First-principles data

crystal & space group & method & result \\
\hline
monoclinic C$_{7}$H$_{7}$Br$_{2}$N & P2$_{1}$/c, #14 & r²SCAN+rVV10 shifted to the HSE06 gap & refractive index at 589 nm at 3° to the c axis 1.74; refractive index for 589 nm light polarised parallel to the b-axis 1.86; index of refraction at 589 nm approximately perpendicular to the bc-plane 2.02 \\
monoclinic SrPd$_{2}$Al$_{8}$ & C2/m, #12 & r²SCAN & plasma frequency ω$_{p}$ 4.73 eV; r.m.s. Fermi speed 7.81 ×10⁵ m/s; resistivity–mean free path product (ρλ) 18.1 ×10⁻¹⁶ Ω m²; minimum plasma frequency 4.22 eV; maximum Drude plasma frequency 4.99 eV; product of resistivity and electron mean free path along the most favourable axis 16.4 ×10⁻¹⁶ Ω m² \\
tetragonal MnFeGa & I4mm, #107 & r²SCAN & CIELAB lightness L* 75; CIELAB a* -2; CIE 1976 b* coordinate 2; colour coordinate C* (CIELAB) 3 \\
ZnTiV(PO4)3 & Cc & r²SCAN+U & effective mass of electrons at an angle of 5° to the crystallographic c axis 21 mₑ; electron mass in a direction 5° away from the perpendicular to the b–c plane 40 mₑ \\